DFT results

L12 MnPd3 (Pm-3m, No. 221) by HSE06 -> electronic DOS in a window of about ±0.4 eV centered on the Fermi energy 0.489 states/eV per atom, spin polarisation in the vicinity of the Fermi level -54.41 %, largest on-site spin moment 4.447 μB; vs expt.: MnPd3 (long-period Cu3Au-type superlattice, I4/mmm): ordered moment 4.1 μB (powder, for Mn, neutron diffraction)